Simulation summary

With PET-OMat-S (machine-learned potential), we obtain for Y₄P₃N (Pm3̄m) (remark: doubtful: the cell and its end members may not have kept one structure) an excess enthalpy over a mechanical mixture of Fm3̄m YN and Fm3̄m YP of 215.6 meV per atom.